Computed values

When SrAl4(100) surface (space group No. 139) (8.8 Å thick film) is calculated with PBE (remark: doubtful), the electronic density of states near the Fermi level (within about 0.2 eV) is 0.415 states/eV per atom.

When HfZr2N3(110) surface (space group No. 139) (4.5 Å thick film) is calculated with PBE, the electronic density of states near the Fermi level (within about 0.2 eV) is 0.398 states/eV per atom.

When a (111) film of Rh (about 11 Å thick, with Ir for the outermost Rh) is calculated with WC, the electronic density of states near the Fermi level (within about 0.2 eV) is 1.267 states/eV per atom.

When C54 TiSi2(001) surface (space group No. 70) (8.6 Å thick film) is calculated with PBEsol, the electronic density of states near the Fermi level (within about 0.2 eV) is 0.765 states/eV per atom.

When a sheet of Sc2SeTe2 (space group R-3m) (2 layers) is calculated with PBE+D3(BJ), the electronic density of states near the Fermi level (within about 0.2 eV) is 0.108 states/eV per atom.

We ran AM05 on PtNi2Al3 (space group Cmmm) and found that its electronic density of states near the Fermi level (within about 0.2 eV) is 0.384 states/eV per atom.

We ran PBE on hexagonal NiSb(10-10) surface (10.3 Å thick film) and found that its electronic density of states near the Fermi level (within about 0.2 eV) is 0.691 states/eV per atom.

We ran PBEsol on the (0001) surface of hexagonal Mn3Ga (space group P63/mmc) (6.3 Å film) (remark: not the ground state; doubtful: the cells may be in different spin or electronic states, so their differences needn't come from the stated change) and found that its electronic density of states near the Fermi level (within about 0.2 eV) is 1.085 states/eV per atom, its spin polarization ratio near the Fermi energy is -43.46 % and its largest on-site spin moment is 2.455 μB.